Computed values

1. SrPb3 (No. 221), at the r2SCAN equilibrium geometry: LAK (remark: the lattice has imaginary phonons at 295 K in one or more functionals) average carrier speed at the Fermi level 9.78 ×10⁵ m/s
2. amorphous In-Ga oxide (In:Ga = 2:1), O atom (bonded to 2 In and 1 Ga; 2.98 Å from the defect) at an O vacancy holding one H (charge +1; as H on metal; the missing O was bonded to 2 In and 1 Ga; nearest metals In at 1.9 Å, In at 2.1 Å, Ga at 2.6 Å, Ga at 3.1 Å and Ga at 3.3 Å): HSE06 on r2SCAN geometries (remark: such values missed their lab check; a learned potential made the glass) ¹⁷O quadrupolar coupling constant C_Q 5.13 MHz
3. amorphous Al2O3 with 7.2 OH per nm², reaction O-H* + Mo(NtBu)2(NMe2)2 → O-Mo(NtBu)2(NMe2)* + HNMe2 (Mo(NtBu)2(NMe2)2 = bis(tert-butylimido)bis(dimethylamido)molybdenum) at a full inhibitor layer of ethanol (bound by EtOH + OH* → C2H5O* + H2O; 5.4 per nm²), less one molecule per cell,, 1.11 nm² cell: r2SCAN+rVV10 (remark: one patch of a glass that a learned potential made; the slab has a lower form) Bader charge of the reacting O atom at the transition state -1.48 e, Bader charge of the reacting H atom at the transition state 0.57 e, Bader charge of the reacting Mo atom at the transition state 2.31 e, Bader charge of the reacting N atom at the transition state -1.18 e
4. SiHMe3 adsorbed on fluorinated monoclinic HfO2(001), with 7.6 bridging F per nm², molecularly adsorbed at 0.95 per nm²: HSE06-D3//r2SCAN+rVV10 (remark: not checked against measurements; one of several forms of this termination; the surface is metastable, as it has a lower form) adsorbate binding energy Eb (more negative = stronger binding) -0.97 eV
5. α-AlF3 (No. 167), point defect O_F: DFT (r2SCAN) shortest O–Al bond length, q = +1 1.99 Å, displacement of O from the lattice site in charge state +1 0.16 Å
6. CaSi2 (No. 166), point defect Si_Ca: PBEsol + dilute-defect thermodynamics with r2SCAN vibrations (remark: not checked against measurements) log₁₀ of the thermal-equilibrium defect concentration per lattice site at 400 °C at exact stoichiometry -8.2, log10 of the equilibrium defect concentration per lattice site at 400 °C with 0.2 at.% excess Ca -23.1, log10 of the equilibrium defect concentration per lattice site at 400 °C with 0.2 at.% excess Si -2.7
7. Mg-doped polar orthorhombic HfO2 (Pca2₁) with Mg on 3.12% of cation sites and charge-compensating vacancies on 1.56% of O sites, in-plane lattice fixed to the polar phase's (001) plane at +1% biaxial strain, most stable orientation of this phase, one Hf31MgO63 special quasirandom structure: DFT (r2SCAN) (remark: not checked against measurements) short lattice constant of the pseudocubic cell 5.008 Å, intermediate pseudo-cubic cell parameter 5.078 Å, pseudocubic long-axis length 5.291 Å
8. the aqueous cleavage of the Si-N bond of Si(NHSiH3)3-NH2 (a cluster model of silicon nitride) by NH2O⁻, 3 further explicit waters, etchant at 1 mol/L, associative path: B3LYP-D4/C-PCM (remark: this method missed its lab check; a lower path may exist; ωB97M-V's Si-N barriers are far below those from measured etch rates) free energy difference at 25 °C between the two points that fix the ωB97M-V barrier (upper minus lower) 90.9 kJ/mol